{"compound": "LaAg3Sb2", "space_group": "P-3m1", "system": "Sb_Ag⁰ defect (6-fold site), cell size N_atoms = 36", "method": "DFT-r2SCAN", "avg. 1NN radial relaxation around the defect (+ outward, − inward) [Å]": 0.054, "displacement d_max of the most displaced host atom [Å]": 0.137}
{"compound": "MgAg2GeS4", "space_group": "I-4", "method": "DFT-r2SCAN", "remark": "doubtful", "hole conductivity effective mass (directional harmonic mean) [m₀]": 0.848}